First-principles data

formula & case & theory & remark & result \\
\hline
wet-etch step in which aqueous OH⁻ breaks the In-As bond of the InAs cluster model In(OH)2(H2O)-AsH2 & 6 further explicit waters, etchant at 1 mol/L, hydrolysis & ωB97M-V/SMD//B3LYP-D4 & this method missed its lab check; the change with temperature is unreliable; the metal has fewer neighbors than in many solids, so may react far more easily than its film; the metal may hold too few waters; ωB97M-V's barriers on metals are below measured ones & Gibbs energy barrier at 80 °C (largest rise from the reactants or any minimum reached first) 103.2 kJ/mol; log10 of the Eyring rate per bond in s⁻¹ (80 °C, 1 mol/L of etchant) -2.4 \\
cleavage of the Si-N bond in Si(NH2)3-N(SiH3)2 (Si3N4 cluster model) by aqueous HF in the presence of H3PO4 & 3 further explicit waters, etchant at 1 mol/L, its parts already together, associative path & ωB97M-V/SMD//B3LYP-D4 & this method missed its lab check; the change with temperature is unreliable; probably overstates the barrier, as another protonated group would leave first; rough, as its top isn't a saddle; ωB97M-V's Si-N barriers are far below those from measured etch rates & Gibbs energy barrier at 80 °C (largest rise from the reactants or any minimum reached first) 120.8 kJ/mol; Gibbs energy barrier at 160 °C (largest rise from the reactants or any minimum reached first) 122.6 kJ/mol \\
acid hydrolysis of the In–As bond in the InAs cluster model In(OH)2(H2O)-AsH2 by aqueous H3O⁺ & 6 further explicit waters, etchant at 1 mol/L, hydrolysis & ωB97M-V/SMD//B3LYP-D4 & this method missed its lab check; the change with temperature is unreliable; the metal has fewer neighbors than in many solids, so may react far more easily than its film; the metal may hold too few waters; ωB97M-V's barriers on metals are below measured ones & Gibbs energy barrier at 80 °C (largest rise from the reactants or any minimum reached first) 95.2 kJ/mol; log10 of the Eyring rate per bond in s⁻¹ (80 °C, 1 mol/L of etchant) -1.2; Gibbs energy barrier at 160 °C (largest rise from the reactants or any minimum reached first) 96.3 kJ/mol; log10 of the Eyring rate per bond in s⁻¹ (160 °C, 1 mol/L of etchant) 1.3 \\
neutral Si–N bond hydrolysis in SiF3–NHSi(CH3)3 (SiCN cluster model) in water & 3 further explicit waters, in pure water, associative path & ωB97M-V/SMD//B3LYP-D4 & this method missed its lab check; the change with temperature is unreliable; rough, as its top isn't a saddle; ωB97M-V's Si-N barriers are far below those from measured etch rates & Gibbs energy barrier at 80 °C (largest rise from the reactants or any minimum reached first) 36.2 kJ/mol; log10 of the Eyring rate per bond in s⁻¹ (80 °C, in pure water) 7.5; Gibbs energy barrier at 160 °C (largest rise from the reactants or any minimum reached first) 51.4 kJ/mol; log10 of the Eyring rate per bond in s⁻¹ (160 °C, in pure water) 6.8 \\
aqueous Si-Si cleavage reaction between HF and the SiH(SiH3)2-SiH3 cluster model of silicon & 4 further explicit waters, etchant at 1 mol/L, associative path & ωB97M-V/SMD//B3LYP-D4 & this method missed its lab check; the change with temperature is unreliable & Gibbs energy barrier at 80 °C (largest rise from the reactants or any minimum reached first) 128.8 kJ/mol; log10 of the Eyring rate per bond in s⁻¹ (80 °C, 1 mol/L of etchant) -6.2 \\
aqueous cleavage of the Si-H bond of Si(CH3)3-H (a cluster model of hydrogen-rich SiC or SiCO) by HF & 3 further explicit waters, etchant at 1 mol/L, direct path with no adduct & ωB97M-V/SMD//B3LYP-D4 & this method missed its lab check; the change with temperature is unreliable & Gibbs energy barrier at 80 °C (largest rise from the reactants or any minimum reached first) 137.5 kJ/mol; log10 of the Eyring rate per bond in s⁻¹ (80 °C, 1 mol/L of etchant) -7.5 \\
OH⁻/N(CH3)4⁺ etching of the Si-H bond of the Si(GeH3)3-H cluster (model for SiGe) in water & 3 further explicit waters, etchant at 1 mol/L, its parts already together, associative path & ωB97M-V/SMD//B3LYP-D4 & this method missed its lab check; the change with temperature is unreliable & Gibbs energy barrier at 80 °C (largest rise from the reactants or any minimum reached first) 91.4 kJ/mol; log10 of the Eyring rate per bond in s⁻¹ (80 °C, 1 mol/L of preassociated etchant) -0.6 \\
aqueous oxidation of the Si(OH)2-Si back bond at an edge site of an H-capped Si10 cluster modelling silicon (100), by H2O2 with HCl & 3 further explicit waters, etchant at 1 mol/L, its parts already together, multistep oxidation & ωB97M-V/SMD//B3LYP-D4 & this method missed its lab check; the change with temperature is unreliable & Gibbs energy barrier at 80 °C (largest rise from the reactants or any minimum reached first) 110.2 kJ/mol; log10 of the Eyring rate per bond in s⁻¹ (80 °C, 1 mol/L of preassociated etchant) -3.4 \\